Calculated properties

reaction SiH2Cl2* → SiHCl2* + H* on Co/Si-terminated CoSi(100) precovered with 1.9 (Cp) per nm², slab cell with a surface area of 1.56 nm² / rev-vdW-DF2 (remark: this method missed its lab check on clean surfaces' barriers) / forward barrier E_a,fwd, referenced to the adsorbed reactant 0.26 eV / reverse reaction barrier with respect to separately adsorbed products 0.26 eV / E_a,app (from the gas-phase reactant) -1.61 eV